Simulation summary

the reaction CH3OH* → CH2OH* + H* on Mo(110) precovered with 10.7 F per nm², 1.12 nm² cell | harmonic transition-state theory on rev-vdW-DF2 (remark: this method missed its lab check on clean surfaces' barriers; the layer rearranges into a higher form than its reference, and a lower one may exist; the layer has a lower arrangement that the search missed; the barrier may be too high, as the path starts above the reactants' lowest state; counts from the reactant's rearranged layer; the top may be too high, as its layer is in a higher form than the reactant's) | log10 of the reverse rate coefficient in s⁻¹ per surface site at 300 °C, for unit coverages of the reacting species 3.5
dissociation of adsorbed SiH3SiH2SiH2 into adsorbed SiH2SiH2 and SiH3 on Si-terminated hexagonal MoSi2(10-11) | harmonic transition-state theory on RPBE//rev-vdW-DF2 (remark: only an estimate, as no saddle converged; further bonds break past the saddle) | log10 of the reverse rate coefficient in s⁻¹ per surface site at 300 °C, for unit coverages of the reacting species -0.6
RuH(PF2)2(PF3)2* dissociation to Ru(PF2)2(PF3)2* + H* at the (0001) surface of ruthenium | harmonic transition-state theory on RPBE//rev-vdW-DF2 | log10 of the reverse rate coefficient in s⁻¹ per surface site at 300 °C, for unit coverages of the reacting species 10.9